Computed values

With r2SCAN, we obtain for Pt3CuB (platinum copper boride) (space group C2/m) an ε_2^inter(3 eV) of 9.8 and an ε_2^inter(5 eV) of 6.3. Calculations on Zn2MnO3 (zinc manganese oxide) (space group Cc) with r²SCAN+U yield a mean atoms-in-molecules (AIM) charge on Zn of 1.27 e, a mean atoms-in-molecules (AIM) charge on Mn of 1.44 e and a mean atoms-in-molecules (AIM) charge on O of -1.33 e. Calculations on intermetallic Ba5AgAu4 (space group P4/mmm) with r2SCAN yield a ΔE_f of -0.66 eV atom⁻¹. Calculations on YPd3B (yttrium palladium boride) (space group P4mm) with r2SCAN yield an intraband plasma frequency of 4.19 eV, a Fermi velocity v_F (rms) of 7.34 ×10⁵ m/s, an electrical resistivity times electron MFP of 21.8 ×10⁻¹⁶ Ω m², a lowest free-carrier plasma energy of 4.15 eV, a plasma frequency along the direction where it is highest of 4.26 eV and a ρλ product along the best axis of 20.0 ×10⁻¹⁶ Ω m². Calculations on Sc2MoMn5B2 (scandium molybdenum manganese boride) (space group P4/mbm) with r2SCAN yield a ΔE_f of -0.22 eV atom⁻¹. With r²SCAN+U, we obtain for Sr2LaNpO6 (strontium lanthanum neptunium oxide) (space group P2_1/c) an E_hull of 28 meV per atom and a density ρ of 6.61 g/cm3. Calculations on Rb2CuBr4 (rubidium copper bromide) (space group P4/mmm) with r²SCAN+rVV10 shifted to the HSE06 gap yield a long-wavelength limit of the optical refractive index n_∞ of 1.78, an ε_inf of 3.18, a real part of the complex refractive index at 589 nm of 2.10, a Δn(λ → ∞) of 0.269, a birefringence at 589 nm of 0.682 and an absorption threshold for vertical transitions at α = 1 μm⁻¹ of 2.27 eV. With r2SCAN, we obtain for intermetallic Ti2CuAl (space group P4/mmm) a mean ε2 over 800–2500 nm (interband only, no Drude term) of 30. Calculations on Ge1 Mn2 Si1 Y1 (space group I4mm) with r2SCAN yield an atomic volume of 17.4 Å³ per atom. Calculations on intermetallic Ta3RhIr2 (space group P4/mmm) with r2SCAN yield a CIELAB lightness of 77, a redness (a*) of -3, a yellowness (b*) of -4 and a CIELAB chroma C* of 5. Calculations on Ni6InSb (space group Pmm2) with r2SCAN yield an electronic density of states N(E_F) with SO coupling of 0.60 per eV per atom. Calculations on B1 HoTe with r²SCAN+rVV10 (remark: metallic, and in good metals electrons carry most of the heat) yield a bulk-to-shear modulus ratio of 2.81, a v_l of 3.54 km s⁻¹, a transverse elastic wave velocity v_t of 1.74 km s⁻¹, a Debye-averaged speed of sound of 1.95 km s⁻¹, a characteristic Debye temperature Θ of 191 K and a κ_min of 0.42 W/mK.